We ran ωB97X-D3(BJ) on the transition state of the gas-phase protolysis Ru(CH2CHCH2)2(cod) + HCl → Ru(CH2CHCH2)(cod)Cl + CH3CHCH2 (singlet path, step 2 of 2; cod: 1,5-cyclooctadiene) and found that its Ru-C distance (bond that the reaction breaks) is 2.18 Å, its Ru-C Mayer bond order (bond that the reaction breaks) is 1.34, its H-Cl distance (bond that the reaction breaks) is 2.46 Å, its H-Cl Mayer bond order (bond that the reaction breaks) is 0.06, its Ru-Cl distance (bond that the reaction forms) is 3.65 Å and its Ru-Cl Mayer bond order (bond that the reaction forms) is 0.17.